Computed values

scalar-relativistic Hartree-Fock predicts that a two-atom system of uncharged K and Pb in free space (lowest-lying state found, measured from the free-atom dissociation limit) (remark: not checked against measurements; lacks spin-orbit coupling, which matters here) has an interaction energy (2.8 Å apart) of -0.340 eV.

B3LYP-D4/C-PCM predicts that the first transition state in the aqueous cleavage of the Si-Ge bond of Si(GeH3)(OH)2-GeH3 (a cluster model of SiGe) by water (helped by ethylenediamine) (3 further explicit waters, etchant at 1 mol/L, associative path; at this point: Si-O forms and H transfer) has a Si-Ge distance (bond to the leaving group) of 2.413 Å, a magnitude of the imaginary frequency of 355 cm-1, a Si-O distance (forming bond) of 1.916 Å and an angle between the forming bond and the bond to the leaving group of 89 degrees.

r²SCAN gives SrTiO$_{3}$ (space group Pm-3m, no. 221) (cubic perovskite structure, in tension along [111], other stresses relaxed) (remark: in r2SCAN the structure is unstable, or nearly so, even before it's strained; run without spin, though a magnetic state lies lower at the highest stress) a transverse strain (along [1-10], at 1% tensile strain) of -0.2 %, a transverse strain (along [1-10], at 2.5% tensile strain) of -0.6 %, a transverse strain (along [1-10], at 5% tensile strain) of -1.1 %, a transverse strain (along [1-10], at 7.5% tensile strain) of -1.6 %, a transverse strain (along [1-10], at 10% tensile strain) of -2.0 % and a transverse strain (along [1-10], at 12.5% tensile strain) of -2.4 %.

r²SCAN predicts that interstitial H in amorphous In-Ga-Zn oxide (In:Ga:Zn = 2:1:1) (charge -1, as a hydroxyl whose O is bonded to Ga at 1.91 Å, Zn at 2.15 Å, with the next O 1.73 Å from H) (remark: a learned potential made the glass; this method's wavenumbers just missed their lab check) has a harmonic O-H stretch wavenumber of 3404 cm-1, a O-H bond length of 0.977 Å and a Bader charge of H of 0.59 e.

r²SCAN predicts that GaAs:Mg (F-43m, N_Mg = 6.9×10²⁰ cm⁻³, 3.12% of Ga sites) (periodic charge-neutral doping, pristine r2SCAN lattice constants, SOC not included) (remark: not checked against measurements) has a shift of the valence band edge on doping (aligned at the host's cores) of 0.053 eV, a spectral weight kept by the valence band edge of 98 %, a share of the valence band edge on Mg of 0.4 %, a shift of the conduction band edge on doping (aligned at the host's cores) of 0.072 eV, a spectral weight kept by the conduction band edge of 92 % and a share of the conduction band edge on Mg of 0.1 %.

r²SCAN predicts that an O atom (bonded to 2 In, 1 Ga and 1 Zn; 3.39 Å from the defect) at interstitial H (charge -1; as a hydroxyl; nearest metals Zn at 2.5 Å, Ga at 2.6 Å, Ga at 2.6 Å, Zn at 2.7 Å and In at 3.0 Å) in amorphous InGaZnO4 (remark: such values missed their lab check; a learned potential made the glass; it may ionize in a larger cell; metals trap two of the electrons, and in HSE06 such forms are almost never as stable as charge +1; includes a lasting rearrangement of the glass; the sign means little, as η is near 1) has a quadrupole coupling C_Q of ¹⁷O of -3.25 MHz and a field-gradient asymmetry η of 1.

ωB97M-V//ωB97X-D3(BJ) gives the gas-phase dissociative ionization e⁻ + GeMe2(OMe) → GeMe(OMe) + CH3⁺ + 2 e⁻ (remark: not checked against measurements) a thermochemical threshold energy at 0 K of 11.22 eV.

r²SCAN predicts that an O atom (bonded to 3 Ga; 3.59 Å from the defect) at interstitial H (charge -1; as a hydroxyl; nearest metals Zn at 2.4 Å, Ga at 2.4 Å, Ga at 2.9 Å, Ga at 3.1 Å and Ga at 3.6 Å) in amorphous ternary oxide containing gallium and zinc in a mole ratio of 5 to 1 (remark: such values missed their lab check; a learned potential made the glass; metals trap two of the electrons, and in HSE06 such forms are almost never as stable as charge +1; includes a lasting rearrangement of the glass) has a quadrupole coupling C_Q of ¹⁷O of 6.14 MHz and a field-gradient asymmetry η of 0.52.

r²SCAN+rVV10 gives initially adsorbate-free monoclinic HfO$_{2}$(-111) after uptake of 6.9 HF per nm² (1.31 nm^2 surface supercell) (remark: a rebuilt layer, which a real surface needn't reach; from a provisional projection) a mean H-O ICOHP (added H bonded to 1 O) of -9.06 eV and a mean H-O bond order ICOBI (added H bonded to 1 O) of 0.74.

RPBE//rev-vdW-DF2 predicts that the (221) surface of PtAl$_{2}$ (space group Fm-3m, no. 225) (outer planes as cut: Pt/Al2/Pt/Al2 at depths of 0.0/0.5/1.0/1.5 Å) (remark: not checked against measurements) has a work function of 4.21 eV.

r²SCAN predicts that an O atom (bonded to 2 In and 2 Zn at 2.06 to 2.20 Å) in amorphous ternary oxide containing indium and zinc in a mole ratio of 1 to 3 (quenched sample no. 1, free of defects) (remark: such values missed their lab check; a learned potential made the glass) has a quadrupole coupling C_Q of ¹⁷O of -3.61 MHz and a field-gradient asymmetry η of 0.73.

HSE06 on r²SCAN+rVV10 geometries predicts that zinc blende Ga0.75Sc0.25N with B on 8.33% of the cation sites (stress-free, one quasi-random Ga32Sc12B4N48 cell) (remark: not checked against measurements) has an energy relative to the wurtzite phase of 55.7 meV per formula unit.